Calculated properties

## Cd3Hg3Se5Te (space group C2/m, monoclinic)
MACE-MPA-0 (machine-learned potential) results
volume: 25.2 Å³ per atom

## Ti2Al3Ru3 (space group R-3m)
r²SCAN results
density: 6.781 g/cm³
mean distance to the nearest neighbour: 2.601 Å
lattice constant a: 5.552 Å
lattice constant c: 26.42 Å
mean distance from the Ru site to its 12 nearest neighbours: 2.717 Å

## TiVS4 (space group P-3m1, trigonal), on the lattice of HfVS4
rVV10 results
mean distance to the nearest neighbour: 2.451 Å
mean distance from the Ti site to its 6 nearest neighbours: 2.463 Å

## CuAl3P2Te2 (space group P-4m2, tetragonal)
r²SCAN results
formation energy: -0.55 eV per atom

## ZnPo (space group F-43m)
HSE results
formation energy: -0.39 eV per atom

## BaCdZn2 (space group R3m, rhombohedral)
DFT-LDA results
remark: doubtful: it includes the strain energy of another functional's geometry
formation energy: -0.14 eV per atom

## Co3NP (space group Cmcm)
GGA-PBEsol results
lowest optical phonon at the zone centre (negative if imaginary): 136.9 cm⁻¹

## NaAlS2 (space group R3m, rhombohedral), on the lattice of AgAlS2
HSE results
computed smallest direct gap: 4.024 eV
median energy of the optical transitions: 8.024 eV

## Fe5Co2Sn (space group I4/mmm, tetragonal)
MACE-MPA-0 (machine-learned potential) results
remark: doubtful: it relaxed to a cell whose proportions differ from the given one's by over 8%
formation energy: 0.06 eV per atom

## FeCo2Pt5 (space group Cmmm, orthorhombic)
r²SCAN results
volume: 14.1 Å³ per atom

## Ca3Cu3As2Sb (space group P-62m, hexagonal)
GGA-PBEsol results
bulk modulus: 72 GPa

## GaBi5 (space group C2/c, monoclinic), at 6 GPa
DFT-LDA results
volume: 26.5 Å³ per atom

## CsVBr6 (space group F-43m, cubic)
HSE results
computed smallest direct gap: 1.384 eV

## Hf2GaC (space group R3m, rhombohedral), at 4 GPa
r2SCAN+SOC results
mean Fermi velocity: 6.328 10⁵ m/s

## MnP-type MoAs (space group Pnma), +0.75% uniaxial strain along [010]
r²SCAN results
density of states within about 0.2 eV of the Fermi level: 0.539 states/eV per atom
energy relative to the unstrained cell: 0.539 meV/atom
uniaxial stress, positive in tension: 1.316 GPa

## Zr2VAl3 (space group R-3m), spins alternating (10-10) planes
DFT-LDA results
remark: doubtful: it includes the strain energy of another functional's geometry
energy relative to the ferromagnetic start: -3.61 meV per V atom

## cubic CdSe (space group F-43m, cubic)
GW (G0W0@HSE06) results
computed smallest direct gap: 1.838 eV
expt.: band gap = 1.7 eV (sphalerite, 300 K, direct)

## Hf2CN4 (space group P-3m1, trigonal), +3% biaxial strain in the (0001) plane, other dimensions held
HSE results
mean electron effective mass: 0.85 electron masses

## Ni2AgCuAl6 (space group P3m1)
MACE-MPA-0 (machine-learned potential) results
volume: 15.0 Å³ per atom

## Mg3S2Te (space group P-3m1, trigonal), -3% uniaxial strain along [11-20]
PBE0 results
computed smallest direct gap: 2.253 eV

## Co2Pt (space group Cmcm), spins parallel
GGA-PBEsol results
computed band gap: 0.00 eV

## 2H-TaS2
MACE-MPA-0 (machine-learned potential) results
remark: doubtful: it includes the strain energy of another functional's geometry
energy relative to the P-6m2 structure: 6.16 meV/atom

## Mg3Y3AuSi2 (space group P-62m, hexagonal)
r2SCAN-L results
volume: 21.4 Å³ per atom

## Ca8Ni3Pb (space group Pm, monoclinic)
r²SCAN results
volume: 31.2 Å³ per atom